crystal, system, functional, remark, result
clean (111) surface of aluminum, "N atom (bonded to 2 C and Zr; one of 2 alike) of intact adsorbed Zr(NMe2)4, surface coverage 0.91 nm⁻²", RPBE ΔSCF on r2SCAN+rVV10 geometries, "not checked against measurements; the hole is probably overscreened in this small cell; a charge-transfer final state, so the main line may lie higher", "core-level N 1s binding-energy shift (relative to N bonded to 2 C and Zr in gaseous Zr(NMe2)4, after adding the adsorbate-free surface's work function) -0.38 eV"
bare hexagonal La2O3(0001), "N atom (bonded to H and 2 Si, and to La of the surface) of intact adsorbed SiMe3(NHSiMe3), coverage 0.83 per nm²", HSE06 ΔSCF on r2SCAN+rVV10 geometries, "not checked against measurements; a little less sure, as it converged slowly", core-level N 1s binding-energy shift (relative to N bonded to H and 2 Si in gaseous SiMe3(NHSiMe3)) -0.35 eV